Simulation summary

crystal	symmetry	functional	density of states within about 0.2 eV of the Fermi level [states/eV per atom]	mean Fermi velocity [10⁵ m/s]	shear modulus (Hill average) [GPa]	Young's modulus (Hill average) [GPa]	elastic constant C11 [GPa]	elastic constant C12 [GPa]
ZrAu	P4/nmm	r²SCAN	0.509	5.151	60.58	158.4	188.5	110.8